Computed values

With transition-state theory on r2SCAN+rVV10, we obtain for the reaction C4H10O3P* + H2 → BuPO3H2 + H* at a full inhibitor layer of butylphosphonic acid (bound by BuPO3H2 + OH* → PC4H10O3* + H2O; 0.7 per nm²) on methylated amorphous SiO₂ with 2.8 Si-CH₃/nm² and 1.4 OH/nm² (model of SiOCH) (1.45 nm² cell, gas at 10 Pa) (remark: this method missed its lab check on layers' densities and losses; one patch of a glass that a learned potential made; the slab may have a lower form) an Arrhenius activation energy of the surface reaction starting from the adsorbed state at 250 °C of 1.63 eV, a log10 of the frequency factor for reaction of the adsorbed molecule in s⁻¹ at 250 °C of 10.4, a log10(k/s⁻¹) from the adsorbed state at 250 °C of -5.3, a log10 of the reverse rate constant in s⁻¹ at 250 °C of 7.1, an Arrhenius desorption energy E_des of the gaseous product, T = 250 °C of 0.57 eV and a log10 of the attempt frequency for desorption of the volatile product in s⁻¹ at 250 °C of 18.2.

With transition-state theory on rev-vdW-DF2//r2SCAN+rVV10, we obtain for the reaction [C6H18NSi2]* + MoO2Cl2 → Cl* + [C6H18NSi2]MoO2Cl* at a full inhibitor layer of hexamethyldisilazane (bound by SiMe3(NHSiMe3) → Si2C6H18N* + ½ H2; 1.7 per nm²) on bare TiN(100) (1.78 nm² cell, gas at 10 Pa) (remark: not checked against measurements; a lower path may exist; from a constrained structure, not a true saddle; its electronic state is in doubt; the top may be a constrained point on the way into the layer; with estimated vibrations) an Arrhenius activation energy of the surface reaction starting from the adsorbed state at 400 °C of 3.03 eV, a log10(k/s⁻¹) from the adsorbed state at 400 °C of -9.1 and a log10 of the fraction of impinging molecules that react at 400 °C of -6.2.

With transition-state theory on optB88-vdW//r2SCAN+rVV10, we obtain for the reaction Zr(NMe2)4 → C8H23N4Zr* + H* (by C-H scission; Zr(NMe2)4 = tetrakis(dimethylamido)zirconium) at a full inhibitor layer of (dimethylamino)trimethylsilane (bound by SiMe3(NMe2) → SiC5H14N* + ½ H2; 2.0 per nm²) on bare W(110) (1.48 nm² cell, gas at 10 Pa) (remark: not checked against measurements; an unconfirmed saddle; the inhibitors move aside, over an unknown barrier; with estimated vibrations) an Arrhenius activation energy of the surface reaction starting from the adsorbed state at 250 °C of 0.78 eV, a log10(k/s⁻¹) from the adsorbed state at 250 °C of 0.4 and a log10 of the fraction of impinging molecules that react at 250 °C of -11.0.

Calculations on the reaction N-H* + Ru(EtCp)(dmpd) → N-Ru(EtCp)* + Hdmpd (Ru(EtCp)(dmpd) = (2,4-dimethylpentadienyl)(ethylcyclopentadienyl)ruthenium) at a full inhibitor layer of butanal (bound by butanal → C4H8O*; 0.9 per nm²) on NH₂/NH-terminated amorphous Si₃N₄ (4.3 NH₂/nm², 4.3 NH/nm²) (1.16 nm² cell, gas at 10 Pa) with transition-state theory on r2SCAN+rVV10 (remark: not checked against measurements; crowded by its periodic images; from a constrained structure, not a true saddle; its edge-sharing tetrahedra may be unusually reactive; one patch of a glass that a learned potential made; the slab has a lower form; with estimated vibrations) yield an Arrhenius activation energy of the surface reaction starting from the adsorbed state at 250 °C of 1.53 eV, a log10 of the frequency factor for reaction of the adsorbed molecule in s⁻¹ at 250 °C of 14.3 and a log10(k/s⁻¹) from the adsorbed state at 250 °C of -0.5.